Al2AsP (P-4m2, no. 115) was studied in r²SCAN with HSE06 band edges, where its p-type limit of E_F − E_V equals -0.26 eV and its n-type Fermi-level limit below the conduction band edge equals -1.04 eV.
H replacing O (HO) in B-tantala (at (0.11, 0.45, 0.97), Wyckoff 8f, defect E_form minimized over allowed chemical potentials) was studied in r²SCAN with HSE06 band edges (remark: further charges may be stable), where its formation energy with the Fermi level at midgap equals -0.24 eV.